DFT results

rhombohedral Eu-Pt compound Eu3Pt2 (R-3, rhombohedral) was studied in r2SCAN, where its largest atomic moment equals 6.82 μB, its magnetisation equals 1.85 T, its size of the spin polarisation at Fermi level equals 44 % and its lead of parallel spins over the best other order equals 13 meV per magnetic atom.

Within r2SCAN, Nb2VRe (Fm-3m) is found to have a volume of 16.0 Å³ per atom.